Within PBEsol, La2Al3Ga (space group Pmm2) (on the lattice of La2Al3Si) is found to have a Drude ħω_p (rms average over x, y and z) of 3.584 eV and a ρ0λ averaged over transport directions of 18.36 10⁻¹⁶ Ω m². Within r2SCAN, MgZn2S3 (space group P-4m2) is found to have a density of 3.382 g/cm^3, an average nearest-neighbor distance of 2.366 angstrom, an a-axis lattice constant of 3.867 angstrom, a c-axis length of 16.50 angstrom and a mean distance between the sulfur site and the 4 closest atoms of 2.373 angstrom. CsZnI3 (space group Cmc21) was studied in HSE06, where its volume per atom equals 49.4 Å3/atom. Within PET-OMat-S (machine-learned potential), Sn3PbSSe2Te (space group Pmm2) is found to have a formation enthalpy of -0.41 eV per atom. Within DD-r²SCANH, Ti2S4Br3Cl (space group P1) is found to have a theoretical electronic band gap of 2.23 eV. Ar (space group Pm-3n) was studied in HSE06+D3, where its theoretical direct gap Eg,dir equals 9.969 eV. Experimentally, Ar (fcc, Fm-3m) has a band gap of 14.19 eV. Ba2PdO4 (space group Cmmm) was studied in PBEsol (remark: doubtful: the gap is so narrow that the bands may be crossed or inverted), where its theoretical direct gap Eg,dir equals 0.223 eV. Within PET-OMAD-S (machine-learned potential), CaMgSbH (space group P4/nmm) is found to have a bulk modulus of 39 GPa. CaH4O2BrCl (space group Cm) was studied in HSE06, where its lowest zone-center optical phonon frequency (negative if imaginary) equals 41.48 cm-1. GaAlSSe2 (space group Cc) (-1.5% biaxial strain in the (001) plane) was studied in LDA, where its theoretical electronic band gap equals 2.02 eV. Within PET-OMAD-S (machine-learned potential), Ge3Si (space group R3m) (remark: without LO-TO splitting) is found to have a highest optical phonon frequency at Γ of 387 cm-1. Ti2VWN2 (space group P4mm) was studied in PBEsol, where its lowest zone-center optical phonon frequency (negative if imaginary) equals 54.13 cm-1. ZrTaSi (space group I4/mmm) was studied in TM, where its volume per atom equals 17.9 Å3/atom. Ta2O5 (space group Pmmn) was studied in TASK, where its theoretical electronic band gap equals 3.42 eV. Measurements on Ta2O5 (phase not stated) find a band gap of 4.0 eV. Cu2CdGeS3Se (space group Cm) was studied in HSE06, where its theoretical electronic band gap equals 1.46 eV. Within MACE-MPA-0 (machine-learned potential), K2BaTa2O7 (space group I4/mmm) (at 4 GPa) (remark: without LO-TO splitting) is found to have a highest optical phonon frequency at Γ of 819 cm-1. Within DD-PBE0, Hg3Zn4Se7 (space group R3) is found to have a theoretical direct gap Eg,dir of 0.898 eV. Within r2SCAN, PdInSn (space group F-43m) is found to have a volume per atom of 22.1 Å3/atom. Sr2AuBiO6 (space group C2/m) was studied in r2SCAN, where its static εr equals 15.3. Within r2SCAN, Ba2MgInZn2Ga4 (space group C222) (-1% biaxial strain in the (001) plane) is found to have a lowest zone-center optical phonon frequency (negative if imaginary) of 56.66 cm-1. K2SiN2 (space group I4/mmm) was studied in r2SCAN (remark: doubtful), where its average ε∞ equals 3.176 and its static refractive index n(0) averaged over directions equals 1.782. HfTa3Nb2C3 (space group P3m1) was studied in PBEsol, where its volume per atom equals 14.0 Å3/atom. Ag2TeF6 (space group R-3) was studied in HSE06+D3(BJ), where its volume per atom equals 15.7 Å3/atom. Li2Al2SeS3 (space group C2) was studied in HISS, where its volume per atom equals 20.4 Å3/atom.